First-principles data

At the harmonic transition-state theory on RPBE//rev-vdW-DF2 level, cyclo[C(CH₂CH₃)CH(O)CHCHCHCH]* + O* → cyclo[C(CH₂CH₂)CH(O)CHCHCHCH]* + OH* on Ru(10-15) shows a log10 of the forward rate constant in site⁻¹ s⁻¹ at 200 °C and unit coverages of -5.7, a log10 of the forward rate constant in site⁻¹ s⁻¹ at 300 °C and unit coverages of -2.6, a log10 of the forward rate constant in site⁻¹ s⁻¹ at 400 °C and unit coverages of -0.3 and a log10 of the reverse rate coefficient in s⁻¹ per surface site at 300 °C, for unit coverages of the reacting species of -1.9. According to harmonic transition-state theory on optB88-vdW//rev-vdW-DF2, the reaction MoH2(Cp)* → MoH2* + (Cp)* on Mo(321) (remark: the same calculation in rev-vdW-DF2 missed its lab check on barriers; the barrier may be far too high, as the path may not begin at the reactant's lowest pose; DFT didn't follow the whole path) has a decadic logarithm of the forward rate coefficient in s⁻¹ at 200 °C of 1.6, a decadic logarithm of the forward rate coefficient in s⁻¹ at 300 °C of 3.8, a decadic logarithm of the forward rate coefficient in s⁻¹ at 400 °C of 5.4 and a log10 of the reverse rate coefficient in s⁻¹ per surface site at 300 °C, for unit coverages of the reacting species of 0.5. At the harmonic transition-state theory on r²SCAN+rVV10//rev-vdW-DF2 level, the reaction CCHCHCCHC* → CHCCHCHC* + C* on Rh(111) precovered with 6.0 O per nm² (1.01 nm² cell) (remark: the same calculation in rev-vdW-DF2 missed its lab check on clean surfaces' barriers; the layer rearranges into a higher form than its reference, and a lower one may exist; the slab's lower magnetic state isn't used) shows a decadic logarithm of the forward rate coefficient in s⁻¹ at 200 °C of -1.5, a decadic logarithm of the forward rate coefficient in s⁻¹ at 300 °C of 1.0, a decadic logarithm of the forward rate coefficient in s⁻¹ at 400 °C of 2.8 and a log10 of the reverse rate coefficient in s⁻¹ per surface site at 300 °C, for unit coverages of the reacting species of 2.7. At the harmonic transition-state theory on rev-vdW-DF2 level, ring-opening reaction of cyclo[C(CH₃)(NCH₃)N(CH₃)SiH]* to adsorbed SiHC(CH₃)(NCH₃)₂ over Ir(111) (remark: this method missed its lab check on barriers; a bond is so stretched that an adsorbate may be little more than its pieces; only an estimate, as no saddle converged; a reactant or product has no intact minimum; further bonds break past the saddle) shows a decadic logarithm of the forward rate coefficient in s⁻¹ at 200 °C of -1.0, a decadic logarithm of the forward rate coefficient in s⁻¹ at 300 °C of 1.2 and a decadic logarithm of the forward rate coefficient in s⁻¹ at 400 °C of 2.7.